crystal  space group  system  theory  remark  result
VSeTe  P-3m1  2D form, 1L  LDA  -  density of electronic states g(E) within roughly 0.2 eV on either side of the Fermi level 0.409 states/eV per atom; spin polarisation near the Fermi level -14.85 %; maximum local spin moment 1.095 Bohr magnetons
(001) EuS surface  Fm-3m  11.4 Å slab  PBEsol  doubtful  density of electronic states g(E) within roughly 0.2 eV on either side of the Fermi level 0.874 states/eV per atom; spin polarisation near the Fermi level 81.50 %
Pt2In3Al  Cmmm  (010) surface, 6.3 Å film  LDA  -  density of electronic states g(E) within roughly 0.2 eV on either side of the Fermi level 0.470 states/eV per atom
(010) Ta2NbCN2 surface  Amm2  4.6 Å slab  BLYP  -  density of electronic states g(E) within roughly 0.2 eV on either side of the Fermi level 1.116 states/eV per atom
(111) NaTh3 surface  Pm-3m  11.4 Å slab  PBEsol  doubtful  density of electronic states g(E) within roughly 0.2 eV on either side of the Fermi level 1.472 states/eV per atom
(11-20) AgCu2Sn surface  P-6m2  4.1 Å slab  rev-vdW-DF2  -  density of electronic states g(E) within roughly 0.2 eV on either side of the Fermi level 0.362 states/eV per atom
CrFeTe2  Imm2  (010) surface, 17.1 Å film  AM05  -  density of electronic states g(E) within roughly 0.2 eV on either side of the Fermi level 0.793 states/eV per atom; spin polarisation near the Fermi level -14.70 %; maximum local spin moment 4.137 Bohr magnetons
SmTe  P6_3/mmc  -  LDA  -  density of electronic states g(E) within roughly 0.2 eV on either side of the Fermi level 4.975 states/eV per atom; ⟨vF⟩ 0.268 10⁵ m/s; spin polarisation near the Fermi level 97.64 %; maximum local spin moment 5.583 Bohr magnetons
ScInN2  -  (110) film, about 9 Å thick ({100} on the underlying cubic axes), with Ga for the outermost Sc  PBEsol  doubtful  density of electronic states g(E) within roughly 0.2 eV on either side of the Fermi level 0.074 states/eV per atom
(11-20) ScP surface  P6_3/mmc  7.4 Å slab  PBE  -  density of electronic states g(E) within roughly 0.2 eV on either side of the Fermi level 0.099 states/eV per atom
(110) ZrCu2Cd surface  Fm-3m  9.1 Å slab  PBE  -  density of electronic states g(E) within roughly 0.2 eV on either side of the Fermi level 0.568 states/eV per atom
BaFe2PAs  I4mm  -  r2SCAN  -  density of electronic states g(E) within roughly 0.2 eV on either side of the Fermi level 0.533 states/eV per atom
(100) Co2NiSi6 surface  I4/mmm  7.5 Å slab  LDA  -  density of electronic states g(E) within roughly 0.2 eV on either side of the Fermi level 0.555 states/eV per atom
(0001) hcp Co surface  P6_3/mmc  11.9 Å slab  LDA  -  density of electronic states g(E) within roughly 0.2 eV on either side of the Fermi level 0.936 states/eV per atom; spin polarisation near the Fermi level -61.53 %; maximum local spin moment 1.642 Bohr magnetons
Nb  Im-3m  -  optB88-vdW  -  density of electronic states g(E) within roughly 0.2 eV on either side of the Fermi level 1.517 states/eV per atom; ⟨vF⟩ 5.615 10⁵ m/s
(11-20) ordered AlP0.5As0.5 surface  R-3m  9.1 Å slab  r2SCAN  -  density of electronic states g(E) within roughly 0.2 eV on either side of the Fermi level 0.279 states/eV per atom
CoZnOS  P3m1  -  PBEsol  -  density of electronic states g(E) within roughly 0.2 eV on either side of the Fermi level 0.708 states/eV per atom; ⟨vF⟩ 1.335 10⁵ m/s; spin polarisation near the Fermi level -91.98 %; maximum local spin moment 2.322 Bohr magnetons
(101) tetragonal Fe2B surface  -  6.4 Å slab  PBEsol  -  density of electronic states g(E) within roughly 0.2 eV on either side of the Fermi level 0.830 states/eV per atom; spin polarisation near the Fermi level -34.36 %; maximum local spin moment 2.464 Bohr magnetons
Ni2GeSi  Pmm2  -  PW91  -  density of electronic states g(E) within roughly 0.2 eV on either side of the Fermi level 0.310 states/eV per atom; ⟨vF⟩ 5.878 10⁵ m/s
(100) LaGeSn surface  I-4m2  8.7 Å slab  LDA  -  density of electronic states g(E) within roughly 0.2 eV on either side of the Fermi level 0.373 states/eV per atom
(111) L12 ZrIr3 surface  Pm-3m  11.5 Å slab  PBE  -  density of electronic states g(E) within roughly 0.2 eV on either side of the Fermi level 1.021 states/eV per atom
(001) LaMnSi2 surface  Cmcm  6.0 Å slab  PBEsol  -  density of electronic states g(E) within roughly 0.2 eV on either side of the Fermi level 0.578 states/eV per atom; spin polarisation near the Fermi level -22.28 %; maximum local spin moment 2.690 Bohr magnetons
Ta2VC3  I4/mmm  -  PBE  -  density of electronic states g(E) within roughly 0.2 eV on either side of the Fermi level 0.395 states/eV per atom
alpha-Al  -  -  rSCAN  -  density of electronic states g(E) within roughly 0.2 eV on either side of the Fermi level 0.357 states/eV per atom; ⟨vF⟩ 15.41 10⁵ m/s
(110) bcc V surface  -  16.7 Å slab  r2SCAN  -  density of electronic states g(E) within roughly 0.2 eV on either side of the Fermi level 1.553 states/eV per atom
eta-AuSn4  Ccce  (001) surface, 13.1 Å film  PBEsol  -  density of electronic states g(E) within roughly 0.2 eV on either side of the Fermi level 0.524 states/eV per atom
hcp Re  P63/mmc  (11-20) surface, 5.5 Å film  PBEsol  -  density of electronic states g(E) within roughly 0.2 eV on either side of the Fermi level 0.977 states/eV per atom
(311) face-centered cubic Rh surface  -  11.4 Å slab  PBE  -  density of electronic states g(E) within roughly 0.2 eV on either side of the Fermi level 1.562 states/eV per atom
L12 TaCo3  -  -  PBE  -  density of electronic states g(E) within roughly 0.2 eV on either side of the Fermi level 0.915 states/eV per atom; ⟨vF⟩ 2.630 10⁵ m/s
PdAl2  Fm-3m  -  r2SCAN+rVV10  -  density of electronic states g(E) within roughly 0.2 eV on either side of the Fermi level 0.367 states/eV per atom; ⟨vF⟩ 11.07 10⁵ m/s
TaWMo2  Fm-3m  -  PW91  -  density of electronic states g(E) within roughly 0.2 eV on either side of the Fermi level 0.471 states/eV per atom; ⟨vF⟩ 7.194 10⁵ m/s
Ag2CuSn  P21/m  (100) surface, 14.6 Å film  r2SCAN+SOC  -  density of electronic states g(E) within roughly 0.2 eV on either side of the Fermi level 0.275 states/eV per atom